Simulation summary

wurtzite GaN [No. 186], (10-10) slab, t_film = 11.0 Å / r2SCAN meta-GGA (remark: doubtful: it includes the strain energy of another functional's geometry) / γ_surf 1.88 J/m^2
MoC, (11-20) film, about 7 Å thick, with Si for the outermost C / r2SCAN meta-GGA / work function 4.79 eV
FeS [No. 129] / PBE+D3(BJ) / density of states N(E) averaged over approximately EF ± 0.2 eV 0.519 states/eV per atom / ⟨vF⟩ 3.165 10⁵ m/s
GaAl3N4 [No. 215], Vac_{Ga}^{0} center, 32-atom cell, chemical potentials of the pure elements / PBE+rVV10L (remark: doubtful: it includes the strain energy of another functional's geometry) / energy of formation 7.23 eV
Hf3ZrO8 [No. 115], Vac_{Zr}^{0} center, 48-atom simulation cell / DFT (PBEsol) (remark: doubtful) / theoretical widest band gap in the vicinity of the Fermi level 4.131 eV / theoretical electronic gap between occupied and empty levels 0.000 eV
SnSi2GeO8 [No. 5] / HSE06@PBE / theoretical band gap Eg 5.28 eV
W3MoS8 [No. 187], Vac_{S}^{0} center (site 4 of 4), 48-atom simulation cell / PBE+D3(BJ) / average outward breathing displacement of the defect's nearest neighbours -0.046 angstrom / maximum atomic displacement in the host lattice 0.052 angstrom
CdZn4Se5 [No. 119], (100) slab, t_film = 4.1 Å / DFT (PBE) / ionisation energy 5.69 eV
W2Mo2Se6TeS [No. 156] / PET-OMAD-S+D3(BJ) (machine-learned potential) (remark: doubtful: the cell and its end members may not have kept one structure) / WMoSe3Te–WMoSe3S mixing energy (P3m1 endmembers as reference) 4.319 meV/atom
WSTe [P-3m1], under -2.25% of biaxial strain in the (0001) plane (on the ordered crystal's own axes) / optB88-vdW / theoretical widest band gap in the vicinity of the Fermi level 0.402 eV / theoretical electronic gap between occupied and empty levels 0.402 eV
Al2PAs [No. 160] / r²SCAN+rVV10 / volume per atom 21.6 Å³ per atom
In3AsSbP [Cmc21] / PET-OMat-S (machine-learned potential) / formation energy from the elements 0.00 eV/atom
ZnWO4 [P2/c], (001) surface, 4.9 Å film / PET-OMat-S (machine-learned potential) / γ_surf 0.73 J/m^2
TbYAl8 [No. 44] / r2SCAN meta-GGA (remark: doubtful) / density of states N(E) averaged over approximately EF ± 0.4 eV 0.523 states/eV per atom / spin polarization near the Fermi level -47.92 %
Heusler TiRu2Al [No. 225], Mn_{Ti} center, substituted fraction x = 1/8 / DFT (PBEsol) / lattice constant a 6.010 angstrom / avg. dopant–NN distance (8 neighbors) 2.565 angstrom / lattice volume change on a per-atom basis -0.763 %
HgSnCO [R3m], (11-20) surface, 14.5 Å film / r2SCAN meta-GGA / CBM depth below vacuum 5.12 eV
φ-AgIn2 [No. 140], (101) slab, t_film = 8.9 Å / r2SCAN meta-GGA / work function 4.06 eV
C11b MoGe2, Ti_{Mo} center, +1% (001) epitaxial strain, dopant fraction 1/9 / DFT (PBEsol) / density of states N(E) averaged over approximately EF ± 0.4 eV 0.312 states/eV per atom
SiC [No. 25], N_{C} center (next to 4 C), +2.4% (010) epitaxial strain, dopant fraction 1/16 / TPSS / density of states N(E) averaged over approximately EF ± 0.4 eV 0.171 states/eV per atom
Ge3C [No. 115] / GFN1-xTB (tight binding) / density of states N(E) averaged over approximately EF ± 0.4 eV 0.084 states/eV per atom / ΔE_mix vs. Fd-3m C and Fd-3m Ge 783.0 meV/atom
Hf2SnS3Se3 [No. 8], 2D sheet, 2L / LAK / CBM depth below vacuum 5.39 eV
InAlO3 [No. 12], (100) slab, t_film = 18.9 Å / PBE+D3(BJ) / ionisation energy 6.69 eV
LiBiO3 [No. 148] / DFT-LDA / formation energy from the elements -1.50 eV/atom
CdZnO2 [No. 160] / PBE+D3 / volume per atom 14.2 Å³ per atom
Cu2InAlO4 [No. 164], (11-20) slab, t_film = 4.6 Å / DFT (PBEsol) / CBM depth below vacuum 4.13 eV
Ge [P43212], Sb substituting for Ge (site 1 of 2), 1 in 24 / r2SCAN meta-GGA (remark: doubtful: it includes the strain energy of another functional's geometry) / substitution energy E_sub 0.76 eV
AuScO2 [No. 194], (10-10) slab, t_film = 8.4 Å / MACE-MPA-0 (machine-learned potential) / γ_surf 0.80 J/m^2
Sn2SSe3 [No. 6] / r²SCAN+rVV10 / theoretical lowest direct bandgap 0.988 eV
Mg3La [Fm-3m], Zr substituting for La, 1 in 8 / DFT-LDA (remark: doubtful) / density of states N(E) averaged over approximately EF ± 0.4 eV 0.465 states/eV per atom
W2GeSi3 [Cmmm], Nb substituting for W (next to 10 Si), 1 in 8 / PET-MAD-S 1.6 (machine-learned potential) / substitution energy E_sub -0.55 eV
α-WSi2, (001) slab, t_film = 3.9 Å / DFT-LDA / work function 4.68 eV; vs observed: WSi2 (I4/mmm): work function = 4.7 eV (approximate mid-value of reported values)
Ru4GeSi [No. 31] / DFT (PBEsol) / density 10.57 g/cc / mean nearest-neighbour distance 2.462 angstrom / lattice constant a 4.034 angstrom / lattice parameter b 5.281 angstrom / lattice parameter c 7.449 angstrom / mean separation ⟨d⟩ between ruthenium and its 13 closest neighbors 2.713 angstrom